Calculated properties

According to OFR2, TiIr2 (Pnma) has a V/N of 14.4 Å³/atom.
At the r²SCAN+rVV10 level, Zr8SiC3 (R-3m, No. 166) shows a V/N of 18.8 Å³/atom.